Calculated properties

With RPBE ΔSCF on r2SCAN+rVV10 geometries, we obtain for a surface Ti atom (bonded to H and 9 Ti, and to O of the adsorbate; level with the adsorbate-free surface's top heavy atom) beside reacted MeOH (split into CH3O (on Ti) and H (on Ti)) on clean (0001) surface of titanium (coverage 0.84 per nm²) (remark: its lab check passed, but had no case like this; other products may be lower) a Ti 2p3/2 binding energy (referenced to the Fermi level, calibrated to one measured line) of 453.84 eV and a binding energy offset of the titanium 2p3/2 photoemission peak from the substrate's own peak of 0.10 eV.

With r2SCAN ΔSCF on r2SCAN+rVV10 geometries, we obtain for a surface Ti atom (bonded to 5 O, and to Cl of the adsorbate; 0.6 Å below the adsorbate-free surface's top heavy atom) beside reacted SiHCl3 (split into Cl2HSi (on O and Ti) and Cl (on Ti)) on TiO2(101) (anatase, clean surface) (coverage 0.86 per nm²) (remark: its lab check passed, but had no case like this; its calibration, in a metal, may not carry over; other products may be lower; less sure for a transition metal in a compound) a Ti 2p3/2 core ionization energy (relative to the vacuum level of the surface with no adsorbate, calibrated using one experimental peak) of 463.59 eV.

With PBEsol ΔSCF on r2SCAN+rVV10 geometries, we obtain for a surface Ti atom (bonded to 5 N, and to Cl of the adsorbate; level with the adsorbate-free surface's top heavy atom; one of 4 alike) beside intact adsorbed SnCl4 on clean TiN(100) surface (coverage 0.86 per nm²) (remark: its lab check passed, but had no case like this; its calibration, in a metal, may not carry over) a Ti 2p3/2 binding energy (referenced to the Fermi level, calibrated to one measured line) of 454.99 eV.

With r2SCAN ΔSCF, we obtain for a Ti atom (bonded to 3 N at 2.04 to 2.13 Å, 1 O at 2.25 Å and 1 Si at 2.57 Å; bonded to the added Si; in the electrode's outer plane that the polarization points towards) at Si on Zr's site (2.1 Å into the orthorhombic Hf0.5Zr0.5O2 from the electrode's outer plane that the polarization points towards) in a stack of orthorhombic-phase Hf0.5Zr0.5O2 with TiN(111) top and bottom electrodes (remark: atoms' shifts narrowly missed their lab check; one small model of the interface; includes a wider rearrangement of the stack; atoms move off their sites; the stack's own moments are left out) a Ti 2p3/2 BE (vs. E_F, calibrated to one measured line) of 454.51 eV and an E_B(Ti 2p) − mean E_B(Ti 2p, defect-free electrode interior) of -0.61 eV.

Calculations on a Ti atom (bonded to 4 O) of intact adsorbed Ti(OiPr)4 on clean (110) surface of molybdenum (coverage 0.65 per nm²) with RPBE ΔSCF on r2SCAN+rVV10 geometries (remark: its lab check passed, but had no case like this; its calibration, in a metal, may not carry over; less sure for a transition metal in a compound) yield a Ti 2p3/2 binding energy (referenced to the Fermi level, calibrated to one measured line) of 455.42 eV.

With HSE06 ΔSCF on r2SCAN+rVV10 geometries, we obtain for a Ti atom (in C4H13N2OTi; bonded to O and 2 N, and to 2 O of the surface) of the adsorbed product of the step O-Ti(NMe2)3* + H2O → O-Ti(NMe2)2(OH)* + HNMe2 (earlier: Ti(NMe2)4 binds at O-H and loses NMe2 as HNMe2) on a-Ta2O5 (4.7 OH/nm²) (coverage 0.79 per nm²) (remark: its lab check passed, but had no case like this; one small patch, and a learned potential made the glass; the surface is metastable, as it has a lower form; its calibration, in a metal, may not carry over; the product may have lower forms; less sure for a transition metal in a compound) a Ti 2p3/2 core ionization energy (relative to the vacuum level of the surface with no adsorbate, calibrated using one experimental peak) of 461.62 eV.

Calculations on a surface Ti atom (bonded to 8 Si, and to N of the adsorbate; 0.1 Å above the adsorbate-free surface's top heavy atom) beside reacted ZrCp(NMe2)3 (split into C9H17N2Zr (on Si and Ti) and C2H6N (on Ti)) on clean C54-TiSi2(001) slab (coverage 0.64 per nm²) with PBEsol ΔSCF on r2SCAN+rVV10 geometries (remark: its lab check passed, but had no case like this; the thin slab distorts; the surface is metastable, as it has a lower form; its calibration, in a metal, may not carry over; other products may be lower) yield a Ti 2p3/2 binding energy (referenced to the Fermi level, calibrated to one measured line) of 454.06 eV.

Calculations on a Ti atom (bonded to 4 O, and to Co of the surface) of intact adsorbed Ti(OMe)4 on bare CoSi2(111) slab whose topmost trilayer is Si–Co–Si (coverage 0.91 per nm²) with PBEsol ΔSCF on r2SCAN+rVV10 geometries (remark: its lab check passed, but had no case like this; its calibration, in a metal, may not carry over; less sure for a transition metal in a compound) yield a Ti 2p3/2 binding energy (referenced to the Fermi level, calibrated to one measured line) of 455.76 eV.

With r2SCAN ΔSCF, we obtain for a Ti atom (bonded to 4 O at 1.75 to 2.09 Å and 2 N at 2.13 to 2.27 Å; bonded to the added O; 1.2 Å outside the electrode's outer plane) at interstitial O (2.5 Å into the monoclinic ZrO2(010) from the electrode's outer plane) in a stack of monoclinic ZrO2(010) between TiN(001) electrodes with 5.5 more O per nm² (remark: atoms' shifts narrowly missed their lab check; one small model of the interface; includes a wider rearrangement of the stack; atoms move off their sites) a Ti 2p3/2 BE (vs. E_F, calibrated to one measured line) of 456.39 eV and an E_B(Ti 2p) − mean E_B(Ti 2p, defect-free electrode interior) of 1.35 eV.

With PBEsol ΔSCF on r2SCAN geometries, we obtain for a Ti atom (bonded to 5 N at 1.99 to 2.16 Å; 2.2 Å from the defect's centre; in the electrode's outer plane) at C on O's site (in the electrode's outer plane) in a stack of amorphous Ta2O5 between TiN(001) electrodes with 5.2 more O per nm² (remark: atoms' shifts narrowly missed their lab check; one small model of the interface; includes a wider rearrangement of the stack; atoms move off their sites) a Ti 2p3/2 BE (vs. E_F, calibrated to one measured line) of 455.87 eV, an E_B(Ti 2p) − mean E_B(Ti 2p, defect-free electrode interior) of 0.37 eV, a Ti 2p core-level shift in the initial-state approximation, relative to the average for atoms inside the electrode in the absence of the defect of 0.21 eV and a ΔE_B(Ti 2p), final-state component, with zero at the mean line inside the electrode of the defect-free stack of 0.16 eV.

With HSE06 ΔSCF on r2SCAN+rVV10 geometries, we obtain for a Ti atom (in Cl3Ti; bonded to 3 Cl, and to O of the surface) of the adsorbed product of the step O-H* + TiCl4 → O-TiCl3* + HCl on Ge(100)-(2×1), with one OH and one H on each dimer, and every OH on the same side of the row (coverage 0.78 per nm²) (remark: its lab check passed, but had no case like this; its calibration, in a metal, may not carry over; the product may have lower forms; less sure, as electrons probably drifted into a level that the hole pulls down; less sure for a transition metal in a compound) a Ti 2p3/2 core ionization energy (relative to the vacuum level of the surface with no adsorbate, calibrated using one experimental peak) of 461.90 eV.

Calculations on a Ti atom (in Cl2Ti; bonded to 2 Cl, and to 4 O of the surface) of the adsorbed product of the step TiCl3* → TiCl2* + Cl* (earlier: TiCl4 dissociates at its bond to Cl) on clean wurtzite ZnO(10-10) (coverage 0.75 per nm²) with r2SCAN ΔSCF on r2SCAN+rVV10 geometries (remark: its lab check passed, but had no case like this; its calibration, in a metal, may not carry over; the product may have lower forms; less sure, as electrons probably drifted into a level that the hole pulls down; less sure for a transition metal in a compound) yield a Ti 2p3/2 core ionization energy (relative to the vacuum level of the surface with no adsorbate, calibrated using one experimental peak) of 462.60 eV.